DFT results

## ferroelectric Pca2_1 ZrO₂(111) film sandwiched between Ru(0001) electrodes under short-circuit conditions, 6 cation planes thick, hcp Ru strained to fit the film, abrupt single-domain model, polarization counted from cubic fluorite, with 1/2 F added for each outermost cation at its top interface, polarized toward the top interface, planes counted from the interface that the polarization points away from
r2SCAN+rVV10 results
remark: not checked against measurements; the film became distorted at an interface
local density of states at the Fermi energy in cation plane 1: 0.085 per eV per cation
local density of states at the Fermi energy in cation plane 2: 0.0045 per eV per cation
local density of states at the Fermi energy in cation plane 3: 0.00023 per eV per cation
local density of states at the Fermi energy in cation plane 4: 0.00015 per eV per cation
local density of states at the Fermi energy in cation plane 5: 0.0026 per eV per cation
local density of states at the Fermi energy in cation plane 6: 0.064 per eV per cation

## bare (0001) face of beta-Si₃N₄, Cl atom (bonded to Ta; Cl-Ta 2.30 Å) of intact adsorbed TaCl5, 0.67 nm⁻² coverage
PBEsol ΔSCF on r2SCAN+rVV10 geometries results
remark: not checked against measurements; the surface is metastable, as it has a lower form; partly dissociated, with a bond stretched by over 18%; less sure, as electrons probably drifted into a level that the hole pulls down
Cl 2p3/2 core-electron binding-energy shift relative to molecular TaCl₅ in the gas phase, Cl bound to Ta, mean over 5 atoms: -0.90 eV

## reactant complex of the gas-phase reaction RuCp2 + Si(OH)(OSiH3)3 → RuCp(OH) + Si(OSiH3)3(cyclo[CHCHCHCHCH]), singlet; second reactant: a molecular model of a lone silanol; surface modeled: silica
r2SCAN-D4//ωB97X-D3(BJ) results
remark: not checked against measurements
relative enthalpy ΔH at 298 K (isolated reactants taken as zero): -41.7 kJ mol⁻¹

## dimerized (100) surface of Si₀.₅Ge₀.₅ with (2×1) periodicity and one hydrogen atom adsorbed on each dimer atom, Cl atom (in Cl5Si2; bonded to Si; one of 5 alike) of the adsorbed product of the step Si-H* + Si2Cl6 → Si-Si(SiCl3)Cl2* + HCl (SiCl3 = trichlorosilyl), 0.82 nm⁻² coverage
PBEsol ΔSCF on r2SCAN+rVV10 geometries results
remark: its lab check passed, but had no case like this; one random arrangement of the alloy; the product may have lower forms
binding energy E_b of the chlorine 2p3/2 level with respect to the vacuum level of the surface without adsorbates (calibrated to one measured line): 204.81 eV